DFT-HSE06 predicts that Ta4Ir5P5 (I-4) (4 GPa) (remark: doubtful) has a CBM effective mass of 0.49 m_0.
DFT (LDA) gives PtNi2Ge4 (R-3m) a volume per atom of 15 Å³/atom.
MACE-MPA-0 (machine-learned potential) predicts that Pd6CoAl2 (Fmmm) (remark: not the ground state; without LO-TO splitting) has a highest phonon wavenumber at q = 0 (without LO–TO splitting) of 275 cm^-1.
DFT-r2SCAN gives MoWPt4 (C2/m) ((100) biaxial strain, ε = +0.8%) a maximum first-shell Pt–neighbour separation r_max of 2.838 Å and an εzz (z normal to the (100) plane) of -0.536 %.
GW (G0W0 from PBE) predicts that KYHfTiO6 (F-43m) (keeping the KLaHfTiO6 lattice) has a calculated minimum vertical band gap of 3.722 eV.
DFT-HSE06 predicts that TaAlW2Mo2 (I4/mmm) has a near-Fermi-level density of states (DOS, window half-width ≈ 0.4 eV) of 0.699 states/eV per atom.
DFT-PBEsol gives Ba5LiZn4 (P4/mmm) a frequency of the lowest Γ-point optical mode (negative values denote imaginary frequencies) of 25.75 cm^-1.
HISS predicts that MnIrNiAl (Pmmm) (remark: doubtful: it relaxed to a cell whose proportions differ from the given one's by over 8%) has a calculated VBM–CBM gap of 0.0 eV.
MS-PBEl gives Mg2Fe3Ga (R-3m) a near-Fermi-level density of states (DOS, window half-width ≈ 0.2 eV) of 0.775 states/eV per atom, a spin polarisation in the vicinity of the Fermi level of -51.03 % and a largest single-site spin moment (m_max) of 2.395 μ_B.
LAK gives SnGe2Si2 (Imm2) (remark: doubtful: it includes the strain energy of another functional's geometry) a formation energy of 0.1 eV per atom.
DFT-r2SCAN predicts that Ta5WFe4 (P4/mmm) (at 3 GPa) has a lattice parameter a of 3.094 Å, a lattice parameter c of 15.41 Å, a crystallographic density Dx of 14.77 g/cm³, a ⟨dNN⟩ of 2.666 Å and a Fe-site bond length averaged over the 8 nearest neighbours of 2.660 Å.
PET-OMat-S (machine-learned potential) gives iron carbide (R-3c) a formation energy of 0.0 eV per atom. When Fe3C (Pnma) is measured, the formation enthalpy is 25.1 kJ/mol, or 0.065 eV/atom (298 K).